Simulation summary

Q: What does DFT (r2SCAN) give for SrRuCuSi2 (I-4m2)?
A: The density of states within about 0.2 eV of the Fermi level is 0.564 states/eV per atom, the Drude plasma energy (mean over directions) is 4.353 eV, the Drude plasma energy (in the basal plane) is 4.724 eV, the Drude plasma energy (along c) is 3.495 eV, the resistivity times mean free path, ρλ (mean over directions) is 13.01 10⁻¹⁶ Ω m² and the resistivity times mean free path, ρλ (in the basal plane) is 10.77 10⁻¹⁶ Ω m².

Task: estimate the hybrid DFT (HSE06) result for SrIrZnGa (R3m).
Answer: density of states within about 0.2 eV of the Fermi level 0.469 states/eV per atom and mean Fermi velocity 5.279 10⁵ m/s

Task: estimate the WC result for Ni4N (Pm-3m) (-1.2% biaxial strain in the (001) plane).
Answer: density of states within about 0.2 eV of the Fermi level 1.634 states/eV per atom, spin polarisation near the Fermi level -41.20 %, largest spin moment on one atom 0.630 μB, energy relative to the unstrained cell 4.484 meV/atom and mean in-plane stress, positive in tension -5.829 GPa

Task: estimate the hybrid DFT (HSE06) result for Ca3GaN (Pm-3m).
Answer: density of states within about 0.2 eV of the Fermi level 0.517 states/eV per atom

Task: estimate the DFT-PBEsol result for SrGaB2O6 (R-3) (+0.5% biaxial strain in the (0001) plane).
Answer: density of states within about 0.2 eV of the Fermi level 0.719 states/eV per atom, energy relative to the unstrained cell 0.401 meV/atom and mean in-plane stress, positive in tension 0.973 GPa

Q: What does hybrid DFT (HSE06) give for Ti2WCu (P4/mmm) (on the lattice of Ti2WAl)?
A: The density of states within about 0.2 eV of the Fermi level is 0.777 states/eV per atom and the mean Fermi velocity is 4.080 10⁵ m/s.

Q: What does r2SCAN+D3(BJ)+SOC give for PdPtAgGa (I4/mmm) (+2% biaxial strain in the (001) plane)?
A: The density of states within about 0.2 eV of the Fermi level is 0.287 states/eV per atom, the energy relative to the unstrained cell is 5.704 meV/atom and the mean in-plane stress, positive in tension is 2.771 GPa.

Q: What does optB88-vdW give for CaZnSn (P63/mmc)?
A: The density of states within about 0.2 eV of the Fermi level is 0.202 states/eV per atom.

Task: estimate the DFT-PBEsol result for InAl2SbAs2 (Immm).
Answer: density of states within about 0.2 eV of the Fermi level 0.466 states/eV per atom

Task: estimate the SG4 result for ZnZr3 (P63/mmc) (on the lattice of MgZr3) (remark: doubtful: the average over energy may be far from the value at the Fermi level itself, and can even change the other way).
Answer: density of states within about 0.2 eV of the Fermi level 1.315 states/eV per atom

Q: What does hybrid DFT (HSE06) give for CaGe (Cmcm) (+1.5% biaxial strain in the (001) plane)?
A: The density of states within about 0.2 eV of the Fermi level is 0.319 states/eV per atom, the energy relative to the unstrained cell is 3.826 meV/atom and the mean in-plane stress, positive in tension is 1.460 GPa.

Q: What does optB88-vdW give for Sr2IrRuFe2Ge4 (C222)?
A: The density of states within about 0.2 eV of the Fermi level is 0.774 states/eV per atom, the spin polarisation near the Fermi level is -56.91 % and the largest spin moment on one atom is 1.385 μB.